Si, Ga_Si–Ga_Si complex, charge -1, spin 1/2, about D3d symmetry, nucleus: Si with 4 Si at 2.36 Å, 4.39 Å from the atom with the most spin, mean of 6 alike by DD-PBE0 on HSE06 geometries => net spin on the atom (in its Voronoi cell) 0.000 electrons
amorphous multicomponent oxide with In, Ga and Zn cations in a mole ratio of 1:1:2, O atom (neighbours Zn at 1.95 Å (which has 5 O), Zn at 1.99 Å (4 O), In at 2.10 Å (5 O), Zn at 2.12 Å (4 O)), pristine, quenched model 3, 1 eV broadening, energies calibrated against the measured ZnO peak by r2SCAN with a full core hole (remark: such values missed their lab check; a learned potential made the glass) => onset of the O K-edge absorption (where the cross-section reaches 0.25 Mb) 532.00 eV, centroid of the O K-edge absorption (over 528 to 548 eV) 538.53 eV, peak energy of the O K-edge absorption (1st of 3 peaks) 534.6 eV, peak energy of the O K-edge absorption (2nd of 3 peaks) 539.3 eV, peak energy of the O K-edge absorption (3rd of 3 peaks) 545.7 eV
CH₃C(CH)NCCHN* fragmentation step giving CH₃C(CH)NC* + HCN* on a CoSi(100) slab with an Co/Si mixed termination by rev-vdW-DF2 => C-C distance in the transition state (breaking bond) 1.96 Å, magnitude of the transition state's imaginary frequency (rigid slab) 388 cm-1, net Bader charge on the adsorbate in the transition state -2.24 e, zero-point correction to the forward barrier -0.09 eV
F-terminated rutile GeO₂(110) with terminal and bridging fluorine densities of 5.6 and 5.6 nm⁻², respectively, etch step *GeF + *O + HF(g) + H2O(g) → *GeF-F + *O-H + H2O(g) (HF splitting its H-F bond over GeF and O, with H2O as the proton's relay), 1.07 nm² supercell by HSE06-D3(BJ)//r2SCAN+rVV10 (remark: not checked against measurements; a higher saddle may lie on the way; other bonds change too; sensitive to the slab's thickness) => activation barrier (from the adsorbed state) 1.94 eV, transition-state energy (relative to the separated reactants) 1.12 eV, reverse barrier (from an intermediate) 0.13 eV, overall barrier (largest rise from any state to a later one, desorption included) 1.99 eV
La,Gd-codoped polar orthorhombic (Pca2_1) HfO₂ with La on 3.12% and Gd on 3.12% of the cation sites and compensating vacancies on 1.56% of the O sites, σ = 0, Hf₃₀LaGdO₆₃ SQS (one configuration), monodomain, direction 1 = longest axis, direction 3 = +P defined from the fluorite structure by PBEsol (remark: not checked against measurements) => piezoelectric constant e33 -1.43 C/m², piezoelectric constant e31 -1.42 C/m², piezoelectric constant e32 -1.52 C/m², piezoelectric constant e15 -0.21 C/m², piezoelectric constant e24 0.63 C/m²
θ-Al₂O₃, V_Al, charge +2, spin 3/2, on the Al site with 4 O at a mean 1.77 Å, about C1 symmetry, nucleus: O with 1 O at 1.32 Å and 1 Al at 2.16 Å, 6.36 Å from the atom with the most spin by HSE06 (remark: a lower, rearranged state exists; the state is in doubt; the ground state is unsure) => isotropic ¹⁷O hyperfine coupling a -18.9 MHz, axial ¹⁷O hyperfine coupling b (A∥ = a + 2b) -36.1 MHz, quadrupole coupling eQVzz/h of ¹⁷O 17.2 MHz, field-gradient asymmetry η 0.70, net spin on the atom (in its Voronoi cell) 0.633 electrons, net s spin on the atom (in its PAW sphere) 0.011 electrons
self-trapped hole center in the peroxide configuration (q = +2) in amorphous In-Ga-Zn oxide (3:1:1 cation ratio), residing within a few Å of an O atom with states at the top of the valence band, original first shell: 2 Zn at 1.88 and 1.97 Å, 1 In at 2.09 Å by HISS (remark: a learned potential made the glass; not checked against measurements, and a related check on crystals missed; a single hole may be bound too weakly; one site in one model) => effective correlation energy U -0.50 eV
CoCp(CO) adsorbed on Co/Si-terminated CoSi2(110) by optB88-vdW//rev-vdW-DF2 (remark: the same calculation in rev-vdW-DF2 missed its lab check) => formation energy (against Co(s), CH4(g), H2O(g) and H2(g)) 5.62 eV
amorphous SiOCN (hydrogen content 11 at.%, cell composition Si₄₀O₄₀N₁₈C₁₀H₁₄), reaction Si-N + HF → Si-F + H-N of one molecule with one Si-N bond, at one 1.77 Å bond picked as typical, with the attacked Si bonded to 1 O, 2 N and 1 C, and the leaving N to 3 Si at angles of 107° and 122° to the bond, in the product by r2SCAN+rVV10 (remark: the glass is a bond-switching model; the molecule splits at another bond first; the attacked bond doesn't fully break) => distance from the attacked Si to the leaving N 1.97 Å, distance from the attacked Si to the molecule's F 1.74 Å, distance from the molecule's F to the transferred H 2.14 Å, distance from the leaving N to the transferred H 1.03 Å
CH₃CC* → CH₂CC* + H* on Ru/Si-terminated RuSi(110) with the CsCl structure by optB88-vdW//rev-vdW-DF2 (remark: the same calculation in rev-vdW-DF2 missed its lab check) => activation barrier from the adsorbed reactant 1.31 eV
amorphous HfO2 on amorphous Al2O3, Hf atom (bonded to 6 O at 2.01 to 2.40 Å; 2.3 Å from the defect's centre; 4.8 Å into the amorphous HfO2 from the interface) at an O vacancy (charge +2; 3.1 Å into the amorphous HfO2 from the interface) in a stack by r2SCAN ΔSCF on HSE06 geometries (remark: atoms' shifts narrowly missed their lab check; one small model of the interface; the frozen core made Hf's shifts 21% too large in test molecules) => core-level Hf 4f binding-energy shift (relative to the same atom without the defect) 0.62 eV
(3-aminopropyl)triethoxysilane adsorbed on W(110), with half a layer of O in threefold hollows (2×1), intact molecule, surface coverage 0.59 nm^-2 by r2SCAN+rVV10 => shortest bond from adsorbate N to surface W 2.27 Å, largest change in C-N bond length on adsorption 0.027 Å, largest change in N-H bond length on adsorption 0.016 Å, largest change in C-C bond length on adsorption 0.012 Å
SiMe2(NMe2)2 adsorbed on bare θ-TaN(0001), ending in Ta, intact molecule, surface coverage 1.12 nm^-2 by r2SCAN+rVV10 (remark: the surface is metastable, as it has a lower form; at best metastable, as a reacted form is lower in r2SCAN+rVV10) => shortest bond from adsorbate Si to surface Ta 2.81 Å, shortest bond from adsorbate C to surface Ta 2.67 Å, shortest bond from adsorbate N to surface Ta 2.24 Å, shortest bond from adsorbate H to surface Ta 2.12 Å, largest change in Si-N bond length on adsorption 0.280 Å, largest change in Si-C bond length on adsorption 0.052 Å
gaseous CF2C(O)OH by ωB97M-V//ωB97X-D3(BJ) (remark: not checked against measurements) => adiabatic electron affinity 1.71 eV
isolated TiO₂(100) slab of 8 cation layers cleaved from bulk anatase (I41/amd), 2×1 cell, with 2 × (O replaced by 2 F) on each face per 72 Å² cell by r2SCAN+rVV10 (remark: not checked against measurements) => mean bond length in cation layer 1 (counted from the surface, mean of both faces) 1.894 Å, mean bond length in cation layer 2 (counted from the surface, mean of both faces) 1.944 Å, mean bond length in cation layer 3 (counted from the surface, mean of both faces) 1.941 Å, mean bond length in cation layer 4 (counted from the surface, mean of both faces) 1.946 Å
gaseous Cu(acac)2, name: bis(acetylacetonato)copper by ωB97M-V//ωB97X-D3(BJ) => change in the anion's energy on relaxing from the neutral's geometry -0.85 eV
SiH-covered Mo(110), supercell area of 1.12 nm² by r2SCAN+rVV10//rev-vdW-DF2 => mean formation energy per adsorbate (0.9 per nm², against SiH4(g) and H2(g)) -1.63 eV, mean formation energy per adsorbate (2.7 per nm², against SiH4(g) and H2(g)) -1.68 eV, mean formation energy per adsorbate (5.3 per nm², against SiH4(g) and H2(g)) -1.70 eV, mean formation energy per adsorbate (8.0 per nm², against SiH4(g) and H2(g)) -1.68 eV, mean formation energy per adsorbate (10.7 per nm², against SiH4(g) and H2(g)) -1.57 eV, mean formation energy per adsorbate (12.5 per nm², against SiH4(g) and H2(g)) -1.38 eV
the gas-phase dissociation TiHF2⁻ → TiHF⁻ + F by ωB97M-V//ωB97X-D3(BJ) (remark: not checked against measurements; a ground state's spin is unsure; spin-contaminated) => dissociation energy at 0 K 6.79 eV
aqueous conversion of [Ce(HO2)3(H2O)4]⁺ (roughly bicapped square antiprismatic, singlet, ligand bound by 3 O and 3 OH, protonated at coordinated O ×3) to [Ce(HO2)3(H2O)2]⁺ (dodecahedral, singlet, ligand bound by 3 O and 3 OH, protonated at coordinated O ×3), balanced by liquid water; ligand, in any protonation state: peroxide by ωB97M-V/SMD//B3LYP-D4 with no outer waters (remark: not checked against measurements) => standard Gibbs energy change at 25 °C 17.2 kJ/mol
Si₃H₈_ads → SiH₃SiH₂_ads + SiH₃_ads on ScSi(010) (Sc/Si-term., c < a < b) by harmonic transition-state theory on optB88-vdW//rev-vdW-DF2 (remark: the same calculation in rev-vdW-DF2 missed its lab check on barriers; it probably has a faster way to split) => log10 of the forward rate constant in s⁻¹ (200 °C) 12.8, log10 of the forward rate constant in s⁻¹ (300 °C) 13.0, log10 of the forward rate constant in s⁻¹ (400 °C) 13.1, log10 of the backward rate constant in s⁻¹ (300 °C, per site at unit coverages) 5.8, log10 of the reaction probability per collision from the gas (300 °C) 0.0
HfSiO4 [I41/amd], Si on Hf's site next to interstitial H, charge +1, C1 symmetry, local vibrational mode: the 2nd highest of 3, a bend or wag of H across its bond to O by r2SCAN => share of the mode's kinetic energy (on the defect's H) 0.90, share of the mode's kinetic energy (on an O 1.00 Å from the defect's H) 0.05, angle of the motion from the c axis (for the defect's H) 37 degrees
the gas-phase protolysis SiH(CH3)3 + HI → SiI(CH3)3 + H2 by r2SCAN-D4//ωB97X-D3(BJ) => reaction enthalpy at 298 K -90.6 kJ/mol
GaF₃ bulk phase [R-3c], etch reaction GaF3(s) + 2 PMe3(g) → GaF3(PMe3)2(g) by r2SCAN+rVV10 => overall reaction energy per atom removed 0.29 eV
free pair of neutral phosphorus and tungsten atoms, spin-polarized (unrestricted), lowest state found by scalar-relativistic r2SCAN => expectation value of S² (0.6 Å apart) 0.76, expectation value of S² (0.7 Å apart) 0.76, expectation value of S² (0.8 Å apart) 0.76, expectation value of S² (0.9 Å apart) 0.76, expectation value of S² (1 Å apart) 0.76, expectation value of S² (1.1 Å apart) 0.79
monoclinic HfO₂ [P2₁/c], Os_Hf, N↑ − N↓ equivalent to 2 μB at q = 0 and 1 μB at q = -1 by HSE06 => mass-weighted displacement ΔQ between the charge states (0/-1) 1.52 amu^½ Å, largest displacement of an atom between the charge states (0/-1) 0.11 Å
a single Ru adatom on Ru(0001) with Bi in a quarter of its top layer by PBEsol (remark: the clean slab's structure differs between functionals; the added element's arrangement is assumed) => distance to the nearest Ru atom (at the easiest hop's saddle) 2.21 Å, height above the clean surface's outermost atom (at the easiest hop's saddle) 1.00 Å, Bader charge (at the easiest hop's saddle) -0.14 e, magnitude of its Hirshfeld spin moment (at the easiest hop's saddle) 0.00 μB
NbSi₂ (niobium silicide) [P6₂22], Ti_Nb by RPBE + defect scattering theory (remark: not checked against measurements) => residual resistivity in the dilute limit (averaged over directions) 10.4 μΩ cm per at.%
gas-phase reaction Zn(OtBu)2 + H2S → Zn(OtBu)(SH) + tBuOH by transition-state theory on PBE0-D3(BJ) (remark: not checked against measurements; the reactants first form a complex; the barrier from the reactants' complex may be much higher) => log10 of the rate per molecule in s⁻¹ under 100 Pa of the co-reactant (200 °C) 4.7, log10 of the rate per molecule in s⁻¹ under 100 Pa of the co-reactant (300 °C) 4.2, log10 of the rate per molecule in s⁻¹ under 100 Pa of the co-reactant (400 °C) 3.9
gas-phase dissociative electron attachment e⁻ + Hguan → (CH3)2CHNHC(N(CH3)2)NC(CH3)2⁻ + H, parent molecule: N,N'-diisopropyl-N'',N''-dimethylguanidine by ωB97M-V//ωB97X-D3(BJ) (remark: not checked against measurements) => thermochemical threshold energy at 0 K 3.69 eV
amorphous In-Zn mixed oxide with a molar In-to-Zn ratio of 1:2, O atom (neighbours Zn at 2.04 Å (which has 4 O), In at 2.06 Å (4 O), In at 2.13 Å (4 O); 1.87 Å from the defect) at an O vacancy (charge +2; the missing O was bonded to 4 In; nearest metals In at 2.1 Å, In at 2.2 Å, In at 2.4 Å, In at 2.8 Å and Zn at 3.0 Å) by LAK ΔSCF on r2SCAN geometries (remark: not checked against measurements; a learned potential made the glass; includes a lasting rearrangement of the glass; without the cell's charged background, about 0.2 eV higher per unit of positive charge) => core-level O 1s binding-energy shift (relative to its element's mean in the defect-free film) 0.48 eV
hydroxylated monoclinic ZrO2(-111), with 4.5 bridging OH per nm², reaction O-H* + MoO2Cl2 → O-MoO2Cl* + HCl at a full inhibitor layer of trimethoxy(propyl)silane (bound by Si(nPr)(OMe)3 + H* → SiC5H13O2* + CH4O; 2.3 per nm²), 1.33 nm² cell, gas at 10 Pa by transition-state theory on rev-vdW-DF2//r2SCAN+rVV10 (remark: not checked against measurements; no saddle was found; other bonds change too; the products lie above the transition state; with estimated vibrations) => log10 of the net rate per site in s⁻¹, ignoring competing reactions (250 °C) -10.0, log10 of the net rate per site in s⁻¹, ignoring competing reactions (400 °C) -7.8, log10 of the net rate per site in s⁻¹, ignoring competing reactions (550 °C) -6.3
B1 NbC, (110) surface orientation, in-plane transport direction orthogonal to [11̄0], no grain boundaries, purely diffuse surface scattering by r2SCAN + a Boltzmann size-effect model (remark: not checked against measurements; its bulk resistivity comes from a calculation that missed its lab check) => square-wire resistivity at 295 K (5 nm wide) 33.1 μΩ cm, square-wire resistivity at 295 K (10 nm wide) 28.9 μΩ cm, square-wire resistivity at 295 K (20 nm wide) 26.7 μΩ cm